| formula | theory | remark | result |
|---|---|---|---|
| Fm-3m Mg2Si(111) on Fd-3m Ge(111) | r²SCAN+rVV10 | - | work of separation W_sep 1.20 J m-2; d_min (film–substrate) 2.62 Å; interface dipole -1.69 eV |
| C2/m CuAl(11-2) on F-43m HoNiSb(110) | r²SCAN+rVV10 | this method failed a lab check: work of separation | work of separation W_sep 2.32 J m-2 |